r²SCAN predicts that MgZr₂N₃ (Immm, #71) has a bulk modulus of 225 GPa.

r²SCAN predicts that SnGe₂O₆ (P-31m, #162) (temperature: 300) has a lattice thermal conductivity along c at 300 K by the Boltzmann equation in r2SCAN of 30.96 W/(m K) and a rise in the lattice thermal conductivity in r2SCAN at 300 K with one isotope of each element of 4.0 %.

r²SCAN predicts that TaBP2O9 (Cc) has a formation energy of -2.62 eV/atom.

r²SCAN predicts that Nb₂Co₃Sn₂ (R3m, #160) has a volume of 15.8 Å³/atom.

r2SCAN+U gives FeAuO₂ (R-3m, #166) a shear modulus of 52 GPa and a Young's modulus of 140 GPa.

r2SCAN, with independent particles gives MgTi₂N₃ (C2/m, #12) a film's extinction coefficient k at 248 nm of 1.45 and a film's refractive index n at 248 nm of 2.94.

r2SCAN+rVV10 gives RbPrZnS₃(001) (Pnma, #62) (remark: 4f levels left out) an ionization potential of 3.85 eV.

r²SCAN gives Pd₆PH₂ (P222₁, #17) a bulk modulus of 169 GPa.

HSE gives LuYCu₂O₄ (P-3m1, #164) a calculated least direct gap of 4.09 eV and a calculated band gap with spin-orbit coupling of 3.97 eV.

r2SCANh predicts that olivine-type LiLuSiO₄ has an electronic permittivity of 2.95, a lowest optical vibration at Γ of 71 cm⁻¹ and a highest vibration at Γ, with the longitudinal shift of 1091 cm⁻¹.

r2SCAN+rVV10 predicts that K₂PbTeCl₂ (I4/mmm, #139) has a formation energy of -1.59 eV/atom.

r²SCAN predicts that MgAl2S4 (I-43d) has a density of 1.79 g/cm³ and a cohesive energy of 4.22 eV/atom.

r²SCAN gives Bi₅In₂O₁₂ (C2/m, #12) a magnetic moment of 0.00 μB/atom.

r²SCAN predicts that ScZr₂Pd (Cmcm, #63) has a volume of 21.1 Å³/atom.

r²SCAN gives Nb₄Mo₂C₅ (C2/m, #12) a shear modulus of 154 GPa and a Young's modulus of 383 GPa.

r²SCAN predicts that ZnSeS2 (Ama2) has a calculated least direct gap of 1.18 eV.

r2SCAN+rVV10 gives Rb2Sn2O3 (I213) a magnetic moment of 0.00 μB/atom.

r²SCAN gives TaVC (P3m1) a magnetic moment of 0.00 μB/atom.

r²SCAN predicts that Ta₄CN₃ (P-6m2, #187) has a spin polarisation of the current, negative for the minority spin of 0.00 %, a lowest plasma frequency of any direction of 2.84 eV, a highest plasma frequency of any direction of 4.35 eV, a resistivity times mean free path of 13.6 10⁻¹⁶ Ω m², a resistivity times mean free path, along the best axis of 10.9 10⁻¹⁶ Ω m² and a resistivity times mean free path, along the worst axis of 26.8 10⁻¹⁶ Ω m².

rev-vdW-DF2 predicts that As₃Cl₇ (P-1, #2) has a volume of 31.1 Å³/atom.

GGA-PBEsol predicts that Li3CaMg2C3P3 (P-3m1) has a magnetic moment of 0.00 μB/atom.

GGA-PBEsol predicts that Li₂Rh₃As (P-3m1, #164) has a phonon-limited resistivity at 300 K along the best direction of 7.33 μΩ cm, a ratio of the highest to the lowest resistivity by direction of 1.19, a phonon-limited resistivity at 77 K by Ziman's formula of 1.19 μΩ cm, a rise of the phonon-limited resistivity with temperature at 300 K of 0.369 % per K, a Drude lifetime of the electrons at 300 K of 19.7 fs and a plasma energy in PBEsol of 5.66 eV.

r²SCAN gives TlCu3In6SiTe13 (P1) a calculated least direct gap of 0.85 eV.

strained cells' levels (r2SCAN, without spin-orbit coupling) predicts that Sc₅Pt₂Au₃Sn₃Bi₂ (Imm2, #44) (temperature: 300, bands: hse06, carriers: holes, doping: 19) has a holes' deformation potential of 2.2 eV.